First-principles data

[the study of a defect (r²SCAN, against HSE06's band edges)] magnesium monoxide (#225), H_i: ΔH_f of the defect at E_F = E_VBM + E_g/2 in its most favorable growth limit = 2.66 eV
[the study of a defect (r²SCAN+rVV10, against HSE06's band edges)] Al2 As1 Sb1 (#122), In_Al: ΔH_f of the defect at E_F = E_VBM + E_g/2 in its most favorable growth limit = 0.26 eV
[the study of a defect (r²SCAN, against HSE06's band edges)] Ba2 O5 Y2 (#12), Mg_i: ΔH_f of the defect at E_F = E_VBM + E_g/2 in its most favorable growth limit = -0.51 eV, interstitial E_f at E_F = E_g/2 (elemental chemical potential) = -1.00 eV
[the study of a defect (r²SCAN, against HSE06's band edges)] Be2SnSiP4 (I-4), interstitial Al: ΔH_f of the defect at E_F = E_VBM + E_g/2 in its most favorable growth limit = 4.46 eV, interstitial E_f at E_F = E_g/2 (elemental chemical potential) = 3.45 eV
[the study of a defect (r²SCAN, against HSE06's band edges, with one trapped carrier's self-interaction removed)] Ba1 O4 Sr3 (#221), Na_Sr: ΔH_f of the defect at E_F = E_VBM + E_g/2 in its most favorable growth limit = -0.96 eV, defect formation energy E_f (most stable site, E_F at mid-gap, growth conditions favoring the defect) = -0.96 eV
[the study of a defect (r²SCAN, against HSE06's band edges)] Ca1 O11 Ta4 (#182), S_i: ΔH_f of the defect at E_F = E_VBM + E_g/2 in its most favorable growth limit = 2.11 eV, interstitial E_f at E_F = E_g/2 (elemental chemical potential) = 2.11 eV
[the study of a defect (r²SCAN, against HSE06's band edges)] Cu2 In2 S3 Se1 (#5), Li_i: ΔH_f of the defect at E_F = E_VBM + E_g/2 in its most favorable growth limit = 0.88 eV, interstitial E_f at E_F = E_g/2 (elemental chemical potential) = -1.09 eV
[the study of a defect (r²SCAN, against HSE06's band edges)] Zn2SiO4 (Pbca), Ni on Si's site: ΔH_f of the defect at E_F = E_VBM + E_g/2 in its most favorable growth limit = 2.55 eV
[the study of a defect (r²SCAN, against HSE06's band edges)] As2 Mg1 (#98), Cr_As: ΔH_f of the defect at E_F = E_VBM + E_g/2 in its most favorable growth limit = 3.15 eV
[the study of a defect (r²SCAN, against HSE06's band edges)] copper germanium sulphide (#44), Cu_Ge: ΔH_f of the defect at E_F = E_VBM + E_g/2 in its most favorable growth limit = 0.97 eV
[the study of a defect (r²SCAN, against HSE06's band edges)] Ag5 F8 La1 (#119), Sr_La: ΔH_f of the defect at E_F = E_VBM + E_g/2 in its most favorable growth limit = 0.17 eV, defect formation energy E_f (most stable site, E_F at mid-gap, growth conditions favoring the defect) = 0.17 eV
[the study of a defect (r²SCAN+rVV10, against HSE06's band edges)] O3 Sn1 Zr1 (#148), Mg_i: ΔH_f of the defect at E_F = E_VBM + E_g/2 in its most favorable growth limit = 2.42 eV, interstitial E_f at E_F = E_g/2 (elemental chemical potential) = -0.70 eV
[the study of a defect (r²SCAN, against HSE06's band edges, with one trapped carrier's self-interaction removed)] zinc-blende beryllium monosulfide (#216), P_S: ΔH_f of the defect at E_F = E_VBM + E_g/2 in its most favorable growth limit = 1.02 eV
[the study of a defect (r²SCAN, against HSE06's band edges)] Al2 Hf1 O5 (#63), Be_Al: ΔH_f of the defect at E_F = E_VBM + E_g/2 in its most favorable growth limit = 0.26 eV
[the study of a defect (r²SCAN+rVV10, against HSE06's band edges)] rhenium ditelluride (#2), Mn_i: ΔH_f of the defect at E_F = E_VBM + E_g/2 in its most favorable growth limit = 2.20 eV, interstitial E_f at E_F = E_g/2 (elemental chemical potential) = 1.31 eV
[the study of a defect (r²SCAN, against HSE06's band edges)] O8 Sr1 Te3 (#84), As_Te: ΔH_f of the defect at E_F = E_VBM + E_g/2 in its most favorable growth limit = 1.52 eV
[the study of a defect (r²SCAN, against HSE06's band edges)] 4H-carborundum, Rh_Si: ΔH_f of the defect at E_F = E_VBM + E_g/2 in its most favorable growth limit = 4.83 eV, defect formation energy E_f (most stable site, E_F at mid-gap, growth conditions favoring the defect) = 4.83 eV
[the study of a defect (r²SCAN+rVV10, against HSE06's band edges)] Ag2 In2 Se1 Te3 (#5), H_i: ΔH_f of the defect at E_F = E_VBM + E_g/2 in its most favorable growth limit = 1.50 eV
[the study of a defect (r²SCAN, against HSE06's band edges)] I1 Nd1 O5 (#15), Hf_Nd: ΔH_f of the defect at E_F = E_VBM + E_g/2 in its most favorable growth limit = 1.10 eV, defect formation energy E_f (most stable site, E_F at mid-gap, growth conditions favoring the defect) = 1.10 eV
[the study of a defect (r²SCAN, against HSE06's band edges, with one trapped carrier's self-interaction removed)] pyrochlore calcium pyrotantalate, Al_i: ΔH_f of the defect at E_F = E_VBM + E_g/2 in its most favorable growth limit = 0.21 eV, interstitial E_f at E_F = E_g/2 (elemental chemical potential) = -1.48 eV
[the study of a defect (r²SCAN, against HSE06's band edges)] Ca3 Mg1 O4 (#65), Te_i: ΔH_f of the defect at E_F = E_VBM + E_g/2 in its most favorable growth limit = 5.80 eV, interstitial E_f at E_F = E_g/2 (elemental chemical potential) = 5.80 eV
[the study of a defect (r²SCAN, against HSE06's band edges, with one trapped carrier's self-interaction removed)] Ca3Al3SbSi2O14 (P321), interstitial F: ΔH_f of the defect at E_F = E_VBM + E_g/2 in its most favorable growth limit = 1.79 eV, interstitial E_f at E_F = E_g/2 (elemental chemical potential) = -1.46 eV
[the study of a defect (r²SCAN, against HSE06's band edges, with one trapped carrier's self-interaction removed)] Bi2 La4 O9 (#1), Mg_Bi: ΔH_f of the defect at E_F = E_VBM + E_g/2 in its most favorable growth limit = 0.76 eV
[the study of a defect (r²SCAN+rVV10, against HSE06's band edges)] S4 Sn3 (#12), H_i: ΔH_f of the defect at E_F = E_VBM + E_g/2 in its most favorable growth limit = 0.47 eV